{"formula": "tetragonal ordered Sc0.5Ga0.5N", "sg": "P4/mmm, #123", "xc": "DFT-LDA", "E_f [eV atom⁻¹]": -1.46}
{"formula": "monoclinic O8SeSi3", "sg": "C2, #5", "xc": "DFT (PBEsol)", "E_f [eV atom⁻¹]": -2.25}
{"formula": "tetragonal ordered Rb0.2Cs0.8Cl0.6Br0.4", "sg": "P4/mmm, #123", "xc": "DFT (PBE)", "E_f [eV atom⁻¹]": -1.91}
{"formula": "orthorhombic Bi3Lu3NiPt2", "sg": "Imm2, #44", "xc": "DFT (PBE)", "E_f [eV atom⁻¹]": -0.82}
{"formula": "tetragonal Al3CuPd3Pt", "sg": "P4mm, #99", "xc": "r2SCAN meta-GGA", "remark": "doubtful: it includes the strain energy of another functional's geometry", "E_f [eV atom⁻¹]": -0.78}
{"formula": "monoclinic ordered Ge0.25Si0.75", "sg": "C2, #5", "xc": "DFT (PBEsol)", "remark": "doubtful: it includes the strain energy of another functional's geometry", "E_f [eV atom⁻¹]": 0.13}
{"formula": "Sn3MgO4", "sg": "P4mm", "xc": "vdW-DF-cx", "E_f [eV atom⁻¹]": -1.70}
{"formula": "trigonal AlAs3GaIn", "sg": "P3m1, #156", "xc": "DFT (PBE)", "E_f [eV atom⁻¹]": -0.33}
{"formula": "Sn2Se3S", "sg": "Cm", "xc": "PBE+D3(BJ)", "E_f [eV atom⁻¹]": -0.40}
{"formula": "tetragonal O6Pb2SnTi", "sg": "P4mm, #99", "case": "initial space group P4mm", "xc": "DFT (PBEsol)", "E_f [eV atom⁻¹]": -1.91}
{"formula": "LaLuTa2O8", "sg": "P2", "xc": "r2SCAN meta-GGA", "remark": "doubtful: it includes the strain energy of another functional's geometry", "E_f [eV atom⁻¹]": -3.57}
{"formula": "orthorhombic Ag2Pt3Ru5", "sg": "Cmmm, #65", "xc": "RPBE", "remark": "doubtful: it includes the strain energy of another functional's geometry", "E_f [eV atom⁻¹]": 0.37}